PET-OMat-S (machine-learned potential) gives Cr$_{2}$TaMoC$_{4}$ (Pmm2, No. 25) (Pmm2 ordering, 67% unlike pairs) a relative energy taking the Pmm2 atomic ordering with 44% unlike-species pairs as zero of -18.88 meV/atom.